According to r2SCAN, HfRh5Zn2 (space group I4/mmm, tetragonal) has a number of electrons in occupied 5d states per Hf atom of 2.8, a centroid of the occupied Hf 5d PDOS (E_F = 0) of -2.92 eV, a number of electrons in occupied 4d states per Rh atom of 8.4, a centroid of the occupied Rh 4d PDOS (E_F = 0) of -2.47 eV, a number of electrons in occupied 3d states per Zn atom of 10 and a centroid of the occupied Zn 3d PDOS (E_F = 0) of -7.01 eV.

According to r2SCAN, SrCa2Pt7B2 (space group R-3m, rhombohedral) has a number of electrons in occupied 5d states per Pt atom of 9.0, a centroid of the occupied Pt 5d PDOS (E_F = 0) of -3.60 eV, a number of electrons in occupied 2p states per B atom of 2.6 and a centroid of the occupied B 2p PDOS (E_F = 0) of -5.22 eV.

At the r2SCAN level, Zr3Mn8Zn (space group P3m1) shows a number of electrons in occupied 4d states per Zr atom of 3.3, a centroid of the occupied Zr 4d PDOS (E_F = 0) of -1.80 eV, a number of electrons in occupied 3d states per Mn atom of 5.7, a centroid of the occupied Mn 3d PDOS (E_F = 0) of -2.88 eV, a number of electrons in occupied 3d states per Zn atom of 10 and a centroid of the occupied Zn 3d PDOS (E_F = 0) of -7.08 eV.

According to r2SCAN+rVV10, C18H28N4O2S2Si (space group P-1, triclinic) has a number of electrons in occupied 2p states per N atom of 3.8, an occupied N 2p band center relative to the valence band maximum of -4.41 eV, a number of electrons in occupied 1s states per H atom of 0.7, an occupied H 1s band center relative to the valence band maximum of -4.82 eV, a number of electrons in occupied 3p states per Si atom of 1.3 and an occupied Si 3p band center relative to the valence band maximum of -7.46 eV.

According to r2SCAN, Nb4Al2C (space group Fd-3m, cubic) has a number of electrons in occupied 4d states per Nb atom of 4.2, a centroid of the occupied Nb 4d PDOS (E_F = 0) of -2.40 eV, a number of electrons in occupied 3p states per Al atom of 2.2, a centroid of the occupied Al 3p PDOS (E_F = 0) of -2.76 eV, a number of electrons in occupied 2p states per C atom of 3.2 and a centroid of the occupied C 2p PDOS (E_F = 0) of -3.77 eV.

According to r2SCAN, NiRh2In3 (space group P-3m1, trigonal) has a number of electrons in occupied 3d states per Ni atom of 9.0, a centroid of the occupied Ni 3d PDOS (E_F = 0) of -1.68 eV, a number of electrons in occupied 4d states per Rh atom of 8.5, a centroid of the occupied Rh 4d PDOS (E_F = 0) of -2.50 eV, a number of electrons in occupied 5s states per In atom of 1.0 and a centroid of the occupied In 5s PDOS (E_F = 0) of -6.91 eV.

According to r2SCAN+rVV10, Sr2ZnSbAs (space group Cmc21, orthorhombic) has a number of electrons in occupied 3d states per Zn atom of 10, an occupied Zn 3d band center relative to the valence band maximum of -7.49 eV, a number of electrons in occupied 5s states per Sb atom of 1.8, an occupied Sb 5s band center relative to the valence band maximum of -9.22 eV, a number of electrons in occupied 5p states per Sb atom of 4.8 and an occupied Sb 5p band center relative to the valence band maximum of -2.09 eV.

At the r2SCAN+U level, Ca2MnV2O8·2H2O (space group P-1, triclinic) shows a number of electrons in occupied 3d states per Mn atom of 5.1, an occupied Mn 3d band center relative to the valence band maximum of -2.42 eV, a number of electrons in occupied 3d states per V atom of 2.9, an occupied V 3d band center relative to the valence band maximum of -4.39 eV, a number of electrons in occupied 2p states per O atom of 5.0 and an occupied O 2p band center relative to the valence band maximum of -3.69 eV.